Calculated properties

1. Sb₃Al₃P₅As (Pmm2), lattice fixed to that of Ga₃Al₃P₅As: PBE density of states within about 0.4 eV of the Fermi level 0.316 states/eV per atom
2. Ru2CoPdSi8 (R3m): PW91 density of states within about 0.4 eV of the Fermi level 0.365 states/eV per atom